Calculated properties

formula	case	method	remark	result
clean Ag(111)	ordered monolayer of the amine C12H27N (R-NH2 → RNH2*, R = dodecyl), Γ = 4.63 molecules nm⁻², 1/cell	rev-vdW-DF2	this kind of calculation missed its lab check; such changes were mostly too negative	work-function modification Δϕ due to the coating -2.45 eV
bare MgO(100)	ordered monolayer of the sulfonic acid C10H5F17O3S (R-SO3H → RSO3* + H*, R = 1H,1H,2H,2H-perfluorodecyl, H* on a surface anion), 3.79 molecules per nm², 2 per cell	BEEF-vdW on rev-vdW-DF2 geometries	this kind of calculation missed its lab check; such changes were mostly too negative	work function shift relative to the uncoated surface, from the vacuum potential step in the absence of band bending 2.57 eV
clean Rh(111)	ordered monolayer of the thiol C12H23F3S (R-SH → RS* + ½ H2, R = 12,12,12-trifluorododecyl), Γ = 4.6 molecules nm⁻², 2/cell	BEEF-vdW on rev-vdW-DF2 geometries	this kind of calculation missed its lab check; such changes were mostly too negative	work-function modification Δϕ due to the coating 0.37 eV
clean Ti(0001)	ordered monolayer of the amine C10H6F17N (R-NH2 → RNH2*, R = 1H,1H,2H,2H-perfluorodecyl), Γ = 2.69 molecules nm⁻², 1/cell	BEEF-vdW on rev-vdW-DF2 geometries	this kind of calculation missed its lab check; r2SCAN+rVV10's magnetism here may be an artefact; such changes were mostly too negative; without spin, though the layer may be magnetic	work-function modification Δϕ due to the coating -1.03 eV